Computed values

formula  symmetry  system  method  formation energy [eV]
SrCoSi  P4/nmm  neutral Co vacancy defect (v<sub>Co</sub>), supercell size: 24 atoms, reference: pure elements  DFT (PBEsol)  1.5